First-principles data

Compound; System; Functional; Remark; Result
a-SiO2 surface at a coverage of 4.1 OH/nm²; "band of the Si-O stretch of OH bonded to Si (mixed with the motion of the slab's own bonds; the higher in wavenumber of 2 such; one mode per cell) at the reacting site before the step O-H* + SiPh(OMe)3 → O-SiPh(OMe)2* + MeOH, in-plane cell area of 1.5 nm²"; PBEsol; "such values missed their lab check in r2SCAN+rVV10; one small patch, and a learned potential made the glass"; harmonic wavenumber 944 cm-1
Si; C–Al defect pair (C_i–Al_Si), charge 0, C2v symmetry, local vibrational mode: the highest of 3; RPBE at r²SCAN's lattice; -; harmonic wavenumber for a supercell of 64 lattice sites with single-k-point sampling 963 cm-1